Crystal & Case & Theory & Remark & Result \\
\hline
Si(110), with one H on each top Si atom & band of the symmetric Hf-Cl stretch of Cl bonded to Hf (one mode per cell) at the reacting site after the step Si-H* + HfCl4 → Si-HfCl3* + HCl, 1.3 nm² cell & r2SCAN+rVV10 & not checked against measurements; this method's intensities are noisy on Si and Ge, and weak ones by twofold or more; the product may have lower forms & integrated IR absorption intensity per cell, polarised along the surface normal 14 km/mol \\
adsorbed cyclo[C(CH)CHCHCHCH] on the Ni-terminated δ-Ni$_{2}$Si(100) surface (axes b < a < c) & - & optB88-vdW//rev-vdW-DF2 & the same calculation in rev-vdW-DF2 missed its lab check & formation energy referenced to gas-phase CH$_{4}$ and H$_{2}$ 6.10 eV \\
H-terminated Ge(111) surface, one H atop each top Ge atom, after I substitution of 2.4 H nm⁻² & 1.25 nm^2 surface supercell & rev-vdW-DF2//r2SCAN+rVV10 & r2SCAN+rVV10 missed its lab check on level shifts & change in vacuum level on surface modification, aligned to the potential in the slab interior 0.57 eV \\
substitutional chlorine impurity (Cl_O) in amorphous In-Ga-Zn-O of composition In:Ga:Zn = 2:1:2 & O site with d(O–Zn) = 2.01 Å and d(O–In) = 2.08, 2.19, 2.24 Å in the defect-free cell & HSE06 & a learned potential made the glass; not checked against measurements; one site in one model; the ion has left its site, so it's more like an interstitial near a neutral vacancy & (+/-) transition level below the conduction band -0.48 eV \\